Computed values

* NbS2ICl (P-1), (10-1) surface: r2SCAN+rVV10 surface energy 0.26 J/m²